Al(CH3)3 adsorbed on the W(110) surface by rev-vdW-DF2 (remark: some starts fell apart, so it may be short-lived) => nearest-neighbour Al_ads–W_surf distance 2.70 Å, nearest-neighbour C_ads–W_surf distance 2.58 Å, d_max(Al-C) within the adsorbate 2.02 Å